Simulation summary

According to r2SCAN, Ti3RhIr2 in P4/mmm has a ρλ along the worst axis of 9.18 ×10⁻¹⁶ Ω m².

At the r2SCAN level, Pt3Zn2Ga in Cmmm shows a ρλ along the worst axis of 17.1 ×10⁻¹⁶ Ω m².

At the r2SCAN level, VGa2Al in I-4m2 shows a ρλ along the worst axis of 79.3 ×10⁻¹⁶ Ω m².

At the r2SCAN level, CrMnCo4 in C2/m shows a ρλ along the worst axis of 16.1 ×10⁻¹⁶ Ω m² and a spin polarisation of the current of 50 %.

According to r2SCAN, CoPt2 in Cmcm has a ρλ along the worst axis of 11.4 ×10⁻¹⁶ Ω m² and a spin polarisation of the current of 2 %.

At the r2SCAN level, La2Cu3AuSn4 in P-4m2 shows a ρλ along the worst axis of 24.7 ×10⁻¹⁶ Ω m².

According to r2SCAN, Ti3CO3 in P2_1/m has a ρλ along the worst axis of 73.5 ×10⁻¹⁶ Ω m².

According to r2SCAN, orthorhombic Zr7Ni10 in Cmce has a ρλ along the worst axis of 28.0 ×10⁻¹⁶ Ω m².

At the r2SCAN level, Ba2Mg6Al3 in P-62m shows a ρλ along the worst axis of 38.8 ×10⁻¹⁶ Ω m².

At the r2SCAN level, SrCuAgSi2 in I-4m2 shows a ρλ along the worst axis of 15.8 ×10⁻¹⁶ Ω m².

According to r2SCAN, RuIr in Pmma has a ρλ along the worst axis of 5.77 ×10⁻¹⁶ Ω m².

According to r2SCAN, Ca2AgGa5 in Cmcm has a ρλ along the worst axis of 41.1 ×10⁻¹⁶ Ω m².

According to r2SCAN, Ag2CuGeS4 in Pmn2_1 has a ρλ along the worst axis of 38.4 ×10⁻¹⁶ Ω m².

At the r2SCAN level, niobium germanium carbide MAX phase shows a ρλ along the worst axis of 16.7 ×10⁻¹⁶ Ω m².

At the r2SCAN level, YCuGa4 in Cmcm shows a ρλ along the worst axis of 20.2 ×10⁻¹⁶ Ω m².

According to r²SCAN+rVV10, La2PtAs in Cmcm has a ρλ along the worst axis of 92.4 ×10⁻¹⁶ Ω m².